DFT results

When C substituting for N (next to 1 Nb and 5 Ta) in Ta2NbN3 (Cm) (16.7% C) is calculated with WC (remark: doubtful), the electronic DOS in a window of about ±0.4 eV centered on the Fermi energy is 0.279 states/eV per atom.
We ran PBE on In₆Ga₂P₆AsSb (Cm, no. 8) and found that its alloy formation enthalpy from the Cm parent compounds In₈P₆AsSb and Ga₈P₆AsSb is 6.383 meV per atom.
When 2H-WSSe is calculated with r2SCAN+D3(BJ), the lattice constant a is 3.233 Å, the c lattice constant is 12.71 Å, the ρ_calc is 8.514 g cm⁻³, the mean NN distance is 2.449 Å and the average layer-to-layer distance is 6.356 Å.
When neutral Ga_Al in InGa₂AlSb₄ (P1, no. 1) (relative to the pure elements, supercell of 32 atoms) is calculated with LDA (remark: doubtful: it includes the strain energy of another functional's geometry), the E_form is 0.11 eV.
We ran optB88-vdW on the (1 1 0) face of B2 FeRh (Pm3̄m, no. 221) (10.6 Å thick film) and found that its workfunction is 4.76 eV.
When GaAl₃As₄ (Cm, no. 8) is calculated with r2SCAN (remark: doubtful: it includes the strain energy of another functional's geometry), the formation energy per atom is -0.58 eV per atom.
When Ti_Sc (site 2 of 2) in Sc₂InAlO₆ (R3, no. 146) (sublattice concentration 1/8) is calculated with PBEsol, the lattice constant a is 5.224 Å, the c lattice constant is 13.95 Å, the doped-site bond distance d_avg, averaged over the 6 nearest neighbours is 2.069 Å and the volumetric strain based on volume per atom is -0.387 %.
When an atomically thin sheet of InGaSeTe (P3m1, no. 156) (N = 2 layers) is calculated with PBE+D3(BJ) (remark: doubtful), the VBM depth below vacuum is 5.41 eV.
When AlGa₃N₄ (P4̄3m, no. 215) is calculated with PBE0 (remark: doubtful: it includes the strain energy of another functional's geometry), the alloy formation enthalpy from the F4̄3m parent compounds GaN and AlN is 0.701 meV per atom.
When the (1 1 0) face of B3 BeTe (9.9 Å thick film) is calculated with revPBE, the computed smallest direct gap is 2.515 eV. In experiments on bulk BeTe (F-43m), the smallest direct gap is 4.2 eV.
We ran r2SCAN on Sb_Sn in Hf₂CSn MAX phase (P6₃/mmc, no. 194) (sublattice concentration 1/8) and found that its lattice constant a is 3.337 Å, its c lattice constant is 14.32 Å, its doped-site bond distance d_avg, averaged over the 12 nearest neighbours is 3.192 Å and its volumetric strain based on volume per atom is -0.011 %.
We ran PBEsol+D3(BJ) on a neutral H vacancy in CsKHCl (P4mm) (32-atom cell, from the pure elements) (remark: doubtful: it includes the strain energy of another functional's geometry) and found that its E_form is 1.41 eV.
When W₃MoN₄ (P6̄m2, no. 187) is calculated with r2SCAN, the lattice constant a is 5.720 Å and the c lattice constant is 2.888 Å.
We ran Stillinger-Weber (force field) on Cd₂Hg₂ZnTe₅ (R3m, no. 160) and found that its B0 is 45 GPa.
When HfZr₂N₃ (I4/mmm, no. 139) is calculated with SevenNet-l3i5 (machine-learned potential), the elastic tensor component C44 is 99.60 GPa, the isotropic Poisson ratio (VRH) is 0.287, the longitudinal sound velocity vl (polycrystalline) is 6.668 km s⁻¹, the aggregate shear-wave velocity VS is 3.644 km s⁻¹ and the elastic-constant Debye temperature TD is 527.4 K.
When Ba3SrO4 (Pm-3m) is calculated with PBE, the lattice constant a is 5.509 Å.
We ran r2SCAN on Nb₂TiVO₈ (Cm, no. 8) and found that its magnetic moment per atom is 0.19 μB/atom.
We ran PBE on Pb₂HfTiO₆ (I4/m, no. 87) and found that its ω_max(Γ) of the simulation cell is 774.5 1/cm.
When Ga substituting for Al (site 1 of 2) in TiNbRu4Al2 (P4/mmm) (1 in 8) is calculated with r2SCAN+rVV10 (remark: doubtful: it includes the strain energy of another functional's geometry), the ΔE_sub is 0.54 eV.
When C substituting for N (site 3 of 3) in In2Ga4N3As3 (P3m1) (16.7% C) is calculated with PBE, the electronic DOS in a window of about ±0.4 eV centered on the Fermi energy is 0.161 states/eV per atom.
We ran PET-OMat-S+D3(BJ) (machine-learned potential) on Sc₂InAl₃N₆ (P31m, no. 157) and found that its elastic tensor component C44 is 58.74 GPa.
When WMoIrCo₂Cu₃ (Pm, no. 6) is calculated with r2SCAN, the formation energy per atom is 0.21 eV per atom.
We ran HSE06@PBE on HfSiO₄ (I4̄m2, no. 119) and found that its computed E_gap is 5.78 eV. Experimentally, HfSiO4 (amorphous) has a band gap of 6.0 eV.
When the (100) surface of rutile GeO2 (P42/mnm) (13.3 Å film) is calculated with LDA (remark: doubtful: it includes the strain energy of another functional's geometry), the surface energy σ is 1.33 J/m².
We ran AM05 on Sc_Ca (next to 1 Ge and 3 Si) in Sr₂Ca₂SiGe (Pmn2₁, no. 31) (sublattice concentration 1/8) (remark: doubtful) and found that its total magnetic moment per cell is 0.334 Bohr magnetons and its largest on-site spin moment is 0.089 Bohr magnetons.
We ran LAK on Mg_Sn in Si₂GeSn (P3m1, no. 156) (Mg doping level: 25%) and found that its electronic DOS in a window of about ±0.4 eV centered on the Fermi energy is 0.154 states/eV per atom.
We ran LDA on LuNi₂B₂C (I4/mmm, no. 139) (remark: doubtful: it includes the strain energy of another functional's geometry) and found that its formation energy per atom is -0.55 eV per atom.
We ran PBE on neutral P_Sb in In₂PSb (R3m, no. 160) (28-atom supercell) (remark: doubtful) and found that its electronic DOS in a window of about ±0.4 eV centered on the Fermi energy is 0.042 states/eV per atom.
We ran PBEsol on ZrWC (P3m1, no. 156) and found that its formation energy per atom is -0.39 eV per atom.
We ran PBEsol on Sc₂TiSiO₇ (Cm, no. 8) and found that its formation energy per atom is -3.29 eV per atom.
We ran r2SCAN on Sc_Y (10-fold site) in Y₅Ir₃ (P4/ncc, no. 130) (sublattice concentration 1/20) and found that its lattice constant a is 10.85 Å, its c lattice constant is 6.362 Å, its doped-site bond distance d_avg, averaged over the 10 nearest neighbours is 3.082 Å and its volumetric strain based on volume per atom is -1.012 %.
When an atomically thin sheet of VSnS₂Se₂ (Pm, no. 6) (N = 2 layers) is calculated with PBE+D3(BJ), the cleavage energy Ecl is 0.46 J/m².